DFT results

HSE run on Na3GaB4O9 [P21/m] finished: calculated smallest valence-to-conduction band separation at the same k-point = 6.37 eV, calculated band gap in the presence of spin-orbit coupling = 6.37 eV
HSE run on C17H14ClNO2 [P-1] finished: calculated smallest valence-to-conduction band separation at the same k-point = 3.57 eV, calculated band gap in the presence of spin-orbit coupling = 3.52 eV
HSE run on Na3Pu3SnS8 [R-3m] finished: calculated smallest valence-to-conduction band separation at the same k-point = 0.71 eV
HSE run on CdSb [Pbca] finished: calculated smallest valence-to-conduction band separation at the same k-point = 0.81 eV, calculated band gap in the presence of spin-orbit coupling = 0.50 eV, calculated lowest direct bandgap including spin-orbit interaction = 0.78 eV [lab value: band gap = 0.45 eV (298 K)]
r²SCAN run on Al2SiSe [I-42d] finished: calculated smallest valence-to-conduction band separation at the same k-point = 1.65 eV
HSE run on C6ON2S4F [Cmc21] finished: calculated smallest valence-to-conduction band separation at the same k-point = 0.05 eV
HSE run on Rb3Y3NpTe8 [R-3m] finished: calculated smallest valence-to-conduction band separation at the same k-point = 1.57 eV
HSE run on Ni2PdF6 [P42/mnm] finished: calculated smallest valence-to-conduction band separation at the same k-point = 3.95 eV
HSE run on C8H12MgN2O8 [P21/c] finished: calculated smallest valence-to-conduction band separation at the same k-point = 5.74 eV, calculated band gap in the presence of spin-orbit coupling = 5.71 eV
HSE run on BaZnOTe [Cmcm] finished: calculated smallest valence-to-conduction band separation at the same k-point = 2.55 eV, calculated band gap in the presence of spin-orbit coupling = 2.21 eV, calculated lowest direct bandgap including spin-orbit interaction = 2.37 eV
r²SCAN run on Ba3Bi2WO9 [P-3c1] finished: calculated smallest valence-to-conduction band separation at the same k-point = 2.17 eV, calculated band gap in the presence of spin-orbit coupling = 1.41 eV
HSE run on LiCuF3 [Cc] finished: calculated smallest valence-to-conduction band separation at the same k-point = 4.72 eV